{"compound": "Cu3InSn3Bi", "space_group": "Pmm2", "system": "at 4.5 GPa", "method": "GGA-PBEsol", "remark": "doubtful: the k-mesh, or the interpolation on it, may be too coarse", "density of electronic states g(E) within roughly 0.2 eV on either side of the Fermi level [states/eV per atom]": 0.349}
{"compound": "InPSTe2", "space_group": "Imm2", "system": "at 2 GPa", "method": "HSE", "density of electronic states g(E) within roughly 0.2 eV on either side of the Fermi level [states/eV per atom]": 0.290}
{"compound": "Al3Nb", "space_group": "Pm-3m", "method": "DFT-LDA", "density of electronic states g(E) within roughly 0.2 eV on either side of the Fermi level [states/eV per atom]": 0.555, "average vF [10⁵ m/s]": 5.301}
{"compound": "Cu4Pd5", "space_group": "I4/mmm", "system": "+2% equibiaxial strain in (100)", "method": "OFR2", "density of electronic states g(E) within roughly 0.2 eV on either side of the Fermi level [states/eV per atom]": 0.795}
{"compound": "Ta3SnSi", "space_group": "Cmmm", "system": "on the lattice of Zr3SnSi", "method": "DFT-LDA", "remark": "doubtful", "density of electronic states g(E) within roughly 0.2 eV on either side of the Fermi level [states/eV per atom]": 0.662}
{"compound": "Co3PdSiGe3", "space_group": "Cm", "method": "r2SCAN+rVV10", "density of electronic states g(E) within roughly 0.2 eV on either side of the Fermi level [states/eV per atom]": 0.515}
{"compound": "AgF2", "space_group": "Immm", "system": "+4.5% equibiaxial strain in (010)", "method": "MS-B86bl", "density of electronic states g(E) within roughly 0.2 eV on either side of the Fermi level [states/eV per atom]": 0.509, "average vF [10⁵ m/s]": 2.379}
{"compound": "In4GaAs3Bi2", "space_group": "Imm2", "system": "using the In4GaAs3Sb2 cell parameters", "method": "r²SCAN", "density of electronic states g(E) within roughly 0.2 eV on either side of the Fermi level [states/eV per atom]": 0.469}
{"compound": "SnInCu2", "space_group": "Amm2", "method": "HSE", "density of electronic states g(E) within roughly 0.2 eV on either side of the Fermi level [states/eV per atom]": 0.261, "average vF [10⁵ m/s]": 13.03}
{"compound": "In3CuLu4", "space_group": "P4/mmm", "system": "+0.8% equibiaxial strain in (001)", "method": "SG4", "remark": "doubtful", "density of electronic states g(E) within roughly 0.2 eV on either side of the Fermi level [states/eV per atom]": 0.682}
{"compound": "GaAu2Mg", "space_group": "Fm-3m", "system": "+0.8% equibiaxial strain in (001)", "method": "DFT-LDA", "density of electronic states g(E) within roughly 0.2 eV on either side of the Fermi level [states/eV per atom]": 0.299, "average vF [10⁵ m/s]": 10.38}
{"compound": "Ti2WSe6", "space_group": "P-31m", "method": "TM", "density of electronic states g(E) within roughly 0.2 eV on either side of the Fermi level [states/eV per atom]": 0.382, "spin polarization P close to the Fermi level [%]": 11.20, "maximum spin magnetic moment on a single atom [μ_B]": 1.013}
{"compound": "Al5Cu2NiIr2", "space_group": "Cm", "method": "HSE", "density of electronic states g(E) within roughly 0.2 eV on either side of the Fermi level [states/eV per atom]": 0.318}
{"compound": "AgFe8", "space_group": "I4/mmm", "system": "-1.2% equibiaxial strain in (001)", "method": "GGA-PBEsol", "density of electronic states g(E) within roughly 0.2 eV on either side of the Fermi level [states/eV per atom]": 1.000, "spin polarization P close to the Fermi level [%]": -13.04, "maximum spin magnetic moment on a single atom [μ_B]": 2.430, "strain energy Es [meV per atom]": 1.356, "mean in-plane normal stress in the tension-positive convention [GPa]": -1.688}
{"compound": "In2Rh4HfSi", "space_group": "P4/mmm", "system": "(001) biaxial strain, ε∥ = +2%, ε⊥ = 0", "method": "HSEsol", "density of electronic states g(E) within roughly 0.2 eV on either side of the Fermi level [states/eV per atom]": 0.386, "strain energy Es [meV per atom]": 16.74, "mean in-plane normal stress in the tension-positive convention [GPa]": 8.364}
{"compound": "Sc2ZnSb4", "space_group": "P-4m2", "method": "GGA-PBEsol", "density of electronic states g(E) within roughly 0.2 eV on either side of the Fermi level [states/eV per atom]": 0.337}
{"compound": "NiZrGe", "space_group": "P4/nmm", "system": "P = 5 GPa", "method": "optPBE-vdW", "density of electronic states g(E) within roughly 0.2 eV on either side of the Fermi level [states/eV per atom]": 0.497}
{"compound": "NbTaZr", "space_group": "P3m1", "method": "HSE", "density of electronic states g(E) within roughly 0.2 eV on either side of the Fermi level [states/eV per atom]": 0.979, "average vF [10⁵ m/s]": 3.954}
{"compound": "Mn2Ir", "space_group": "C2/m", "system": "at 6 GPa", "method": "GGA-PBEsol", "density of electronic states g(E) within roughly 0.2 eV on either side of the Fermi level [states/eV per atom]": 0.975}
{"compound": "Cu3Ni4", "space_group": "I4/mmm", "method": "GGA-PBEsol", "density of electronic states g(E) within roughly 0.2 eV on either side of the Fermi level [states/eV per atom]": 1.133, "spin polarization P close to the Fermi level [%]": -58.04, "maximum spin magnetic moment on a single atom [μ_B]": 0.401}
{"compound": "ZnFe2RuC", "space_group": "P4/mmm", "system": "P = 10 GPa", "method": "LDA+SOC", "density of electronic states g(E) within roughly 0.2 eV on either side of the Fermi level [states/eV per atom]": 0.910, "maximum spin magnetic moment on a single atom [μ_B]": 1.367, "largest magnitude of the atomic orbital moment μL [μ_B]": 0.037}
{"compound": "Ir2W3Zr3", "space_group": "Pmm2", "method": "DFT-LDA", "density of electronic states g(E) within roughly 0.2 eV on either side of the Fermi level [states/eV per atom]": 0.704}
{"compound": "ordered Sn0.5Ge1.5Pb3", "space_group": "I-4m2", "method": "GGA-PBEsol", "density of electronic states g(E) within roughly 0.2 eV on either side of the Fermi level [states/eV per atom]": 0.207}
{"compound": "Mo3V2Nb4", "space_group": "P-3m1", "method": "r2SCAN+rVV10", "density of electronic states g(E) within roughly 0.2 eV on either side of the Fermi level [states/eV per atom]": 1.031}
{"compound": "InPd5Lu4", "space_group": "P4/mmm", "method": "r2SCAN+SOC", "density of electronic states g(E) within roughly 0.2 eV on either side of the Fermi level [states/eV per atom]": 0.541}
{"compound": "Ir2Pt", "space_group": "P-3m1", "method": "rMS-RPBEl", "density of electronic states g(E) within roughly 0.2 eV on either side of the Fermi level [states/eV per atom]": 1.092, "average vF [10⁵ m/s]": 4.995}
{"compound": "Al6CuRu2", "space_group": "C2/m", "system": "uniaxial strain ε = +2.4% along [100]", "method": "vdW-DF-cx", "density of electronic states g(E) within roughly 0.2 eV on either side of the Fermi level [states/eV per atom]": 0.218, "strain energy Es [meV per atom]": 4.625, "uniaxial stress (tension positive) [GPa]": 4.268}
{"compound": "Co4FeNi5", "space_group": "P4/mmm", "system": "using the Mn5FeCo4 cell parameters", "method": "DFT-LDA", "density of electronic states g(E) within roughly 0.2 eV on either side of the Fermi level [states/eV per atom]": 1.872, "spin polarization P close to the Fermi level [%]": -77.50, "maximum spin magnetic moment on a single atom [μ_B]": 2.792}
{"compound": "AuAgIn2", "space_group": "P3m1", "system": "at 3 GPa", "method": "GGA-PBEsol", "density of electronic states g(E) within roughly 0.2 eV on either side of the Fermi level [states/eV per atom]": 0.328}
{"compound": "Mn2WGe", "space_group": "P4/mmm", "system": "+2.25% equibiaxial strain in (001)", "method": "r2SCAN-L", "density of electronic states g(E) within roughly 0.2 eV on either side of the Fermi level [states/eV per atom]": 0.421, "average vF [10⁵ m/s]": 3.376, "strain energy Es [meV per atom]": 18.44, "mean in-plane normal stress in the tension-positive convention [GPa]": 9.458}
{"compound": "Ga6Al2Sc", "space_group": "P6/mmm", "method": "vdW-DF-cx", "density of electronic states g(E) within roughly 0.2 eV on either side of the Fermi level [states/eV per atom]": 0.435}
{"compound": "Hg4PbS3Se2", "space_group": "C2/m", "system": "using the PbCd4S3Se2 cell parameters", "method": "N12", "density of electronic states g(E) within roughly 0.2 eV on either side of the Fermi level [states/eV per atom]": 0.138}